Calculated properties

Al3Pt2 [P-3m1], point defect Pb_Pt, 1 out of 18 by PET-OMat-S (machine-learned potential) → substitution energy 4.58 eV
AgTi3 [P4/nmm], point defect Li_Ag, 1 out of 8 by DFT (PBEsol) → substitution energy 0.03 eV
TiCaGe2O7 [C2], point defect N_O (site 2 of 4), 1 out of 21 by DFT-LDA (remark: doubtful: it includes the strain energy of another functional's geometry) → substitution energy 4.75 eV
InSr2 [P31m], point defect Ag_In (6-fold site), 1 out of 9 by HSE06 hybrid DFT → substitution energy 0.77 eV
ordered BaZr0.5Ti0.5O3 [Fm-3m], vanadium at the Ti position, 1 out of 4 by HSE06 hybrid DFT (remark: doubtful: it includes the strain energy of another functional's geometry) → substitution energy 2.14 eV
AgPdF4 [C2/c], point defect Cl_F (2-fold site), 1 out of 16 by OFR2 (remark: doubtful: it includes the strain energy of another functional's geometry) → substitution energy 0.78 eV
PbCdSn2Se4 [P2/m], Br substituting for Se (next to 1 Cd, 2 Pb and 3 Sn), 1 in 16 by vdW-DF2 (remark: doubtful: it includes the strain energy of another functional's geometry) → substitution energy -0.85 eV
CoAl4 [I4/mmm], Ga substituting for Al (12-fold site), 1 in 36 by optB86b-vdW (remark: doubtful: it includes the strain energy of another functional's geometry) → substitution energy 0.06 eV
CdCa2AsSb [Cmc2_1], point defect Bi_Cd, 1 out of 6 by r2SCAN+D3(BJ) → substitution energy 2.13 eV
PNF2 [Cmc2_1], point defect Ge_N, 1 out of 8 by SCAN+rVV10 (remark: doubtful: it includes the strain energy of another functional's geometry) → substitution energy 4.06 eV
ZrTiPt2Si2 [Pmc21], Ni substituting for Pt (next to 2 Pt, 4 Si, 4 Ti and 2 Zr), 1 in 8 by MACE-MPA-0 (machine-learned potential) → substitution energy 0.68 eV
antiperovskite ZnFe3C, point defect Au_Zn, 1 out of 8 by r2SCAN+rVV10 → substitution energy 0.02 eV